First-principles data

With r2SCAN, we obtain for MnCu in P4/mmm a density of 7.38 g/cm^3, an E_coh of 3.59 eV per atom and a D(EF) of 0.40 per eV per atom.

Calculations on Mg₆RuO₈ in Fm-3m with r2SCAN yield a density of 4.13 g/cm^3, a decomposition energy ΔEd (compound minus competing phases) of 38 meV/atom and an E_coh of 5.20 eV per atom.

Calculations on ordered BSe₀.₅S₀.₅ in Pmn2₁ with r2SCAN+rVV10 yield a density of 3.91 g/cm^3 and an E_coh of 4.74 eV per atom.

With r2SCAN, we obtain for CaPd5 in P6/mmm a density of 8.85 g/cm^3, a decomposition energy ΔEd (compound minus competing phases) of 8 meV/atom, an E_coh of 4.14 eV per atom and a D(EF) of 0.89 per eV per atom.

With r2SCAN+rVV10, we obtain for beta-PbO a density of 9.64 g/cm^3, a decomposition energy ΔEd (compound minus competing phases) of -193 meV/atom and an E_coh of 4.24 eV per atom. As measured, it has a density of 9.6 g/cm³ (β, orthorhombic (massicot)) and a cohesive energy of 3.4134 eV per atom (yellow, 0 K).

Calculations on CuSb₂ in Pa-3 with r2SCAN yield a density of 7.62 g/cm^3, a decomposition energy ΔEd (compound minus competing phases) of 103 meV/atom, an E_coh of 2.89 eV per atom and a D(EF) of 0.42 per eV per atom.

With r2SCAN, we obtain for Li₂ZnO₂ in I-42d a density of 3.60 g/cm^3 and an E_coh of 3.83 eV per atom.

With r2SCAN+U, we obtain for Sr2VO(AsO4)2 in Cc a density of 4.74 g/cm^3 and a decomposition energy ΔEd (compound minus competing phases) of -15 meV/atom.

Calculations on ordered HgI₀.₅Br₁.₅ in Pmc2₁ with r2SCAN+rVV10 yield a density of 6.32 g/cm^3, a decomposition energy ΔEd (compound minus competing phases) of 3 meV/atom and an E_coh of 1.72 eV per atom.

With r2SCAN, we obtain for Zr₅SiSb₃ in P6₃/mcm a density of 7.47 g/cm^3, an E_coh of 5.42 eV per atom and a D(EF) of 0.42 per eV per atom.

Calculations on Pd₃Al in Pm-3m with r2SCAN yield a density of 9.91 g/cm^3, an E_coh of 4.57 eV per atom and a D(EF) of 0.74 per eV per atom.

With PBE, we obtain for NaNb₂O₄ in Pnnm a density of 4.96 g/cm^3, a decomposition energy ΔEd (compound minus competing phases) of 32 meV/atom, an E_coh of 6.29 eV per atom and a D(EF) of 0.54 per eV per atom.

Calculations on Cs₄Pb₉ in I4mm with PBE yield a density of 6.16 g/cm^3, a decomposition energy ΔEd (compound minus competing phases) of 21 meV/atom and an E_coh of 2.45 eV per atom.

With PBE, we obtain for Nb₅Ga₄ in P6₃/mcm a density of 8.16 g/cm^3, a decomposition energy ΔEd (compound minus competing phases) of 8 meV/atom, an E_coh of 5.40 eV per atom and a D(EF) of 0.44 per eV per atom.

With HSEsol, we obtain for Na₂SrAs₂ in I4/mmm a density of 3.79 g/cm^3.

Calculations on HfCu in Pm-3m with PBE yield a density of 11.77 g/cm^3, an E_coh of 5.06 eV per atom and a D(EF) of 1.11 per eV per atom.

Calculations on TaZnCN in P6₃mc with r2SCAN+rVV10 yield a density of 9.82 g/cm^3, a decomposition energy ΔEd (compound minus competing phases) of 333 meV/atom and an E_coh of 6.01 eV per atom.

Calculations on Na₂ZnS₂ in Ibam with PBE yield a density of 2.70 g/cm^3, a decomposition energy ΔEd (compound minus competing phases) of 7 meV/atom and an E_coh of 2.87 eV per atom.

With r2SCAN, we obtain for AgBiSeCl2 in Cmcm a density of 6.01 g/cm^3, a decomposition energy ΔEd (compound minus competing phases) of -4 meV/atom and an E_coh of 2.79 eV per atom.

Calculations on AgSeS₂ in C2 with PBE yield a density of 4.26 g/cm^3, a decomposition energy ΔEd (compound minus competing phases) of 125 meV/atom and an E_coh of 2.73 eV per atom.

With r2SCAN, we obtain for KPtIn4 in P4/mmm a density of 6.11 g/cm^3, a decomposition energy ΔEd (compound minus competing phases) of 170 meV/atom, an E_coh of 2.95 eV per atom and a D(EF) of 0.55 per eV per atom.

Calculations on SrCa3Se4 in P3m1 with PBE yield a density of 3.79 g/cm^3, a decomposition energy ΔEd (compound minus competing phases) of 84 meV/atom and an E_coh of 4.19 eV per atom.

With r2SCAN, we obtain for YMnGe in P6₃/mmc a density of 5.97 g/cm^3, an E_coh of 4.33 eV per atom and a D(EF) of 0.596 per eV per atom.

Calculations on TlBF₄ in I4₁/amd with r2SCAN+rVV10 yield a density of 5.54 g/cm^3 and an E_coh of 4.87 eV per atom.

With r2SCAN+U, we obtain for K3NiF6 in I4/mmm a density of 3.00 g/cm^3 and a decomposition energy ΔEd (compound minus competing phases) of 23 meV/atom.

Calculations on Cs₃AuBr₂ in Immm with r2SCAN+rVV10 yield a density of 4.49 g/cm^3, a decomposition energy ΔEd (compound minus competing phases) of 65 meV/atom and an E_coh of 2.93 eV per atom.

With r2SCAN+rVV10, we obtain for NaLiBe2N2 in P21 a density of 2.17 g/cm^3, a decomposition energy ΔEd (compound minus competing phases) of 42 meV/atom and an E_coh of 4.21 eV per atom.

Calculations on TlCdO2Cl in R-3m with r2SCAN+rVV10 yield a density of 7.04 g/cm^3, a decomposition energy ΔEd (compound minus competing phases) of 73 meV/atom and an E_coh of 3.15 eV per atom.

Calculations on KBe₂F₅ in I4₁ with r2SCAN+rVV10 yield a density of 2.06 g/cm^3, a decomposition energy ΔEd (compound minus competing phases) of 26 meV/atom and an E_coh of 5.07 eV per atom.

Calculations on ScTiNi₂ in Fm-3m with r2SCAN yield a density of 6.05 g/cm^3, a decomposition energy ΔEd (compound minus competing phases) of 83 meV/atom, an E_coh of 4.87 eV per atom and a D(EF) of 0.92 per eV per atom.

With r2SCAN, we obtain for K₂BaGe₄ in R3m a density of 3.62 g/cm^3 and an E_coh of 3.12 eV per atom.

Calculations on V₂H in P3₂21 with r2SCAN yield a density of 5.88 g/cm^3, an E_coh of 4.05 eV per atom and a D(EF) of 0.88 per eV per atom.